* amorphous Ta2O5 with 4.7 OH per nm², surface O atom (bonded to Ta, and to Ta of the adsorbate; 2.1 Å below the adsorbate-free surface's top heavy atom) beside the adsorbed product of the step O-H* + O-Ta(NtBu)(NEt2)2* → (O)2Ta(NtBu)(NEt2)* + HNEt2 (earlier: Ta(NtBu)(NEt2)3 binds at O-H and loses NEt2 as HNEt2), coverage 0.79 per nm²: r2SCAN+rVV10 (remark: one small patch, and a learned potential made the glass; the surface is metastable, as it has a lower form; the product may have lower forms) interatomic distance between bonded O and Ta atoms 1.93 Å, distance from surface O to the bonded Ta atom of the adsorbate 1.93 Å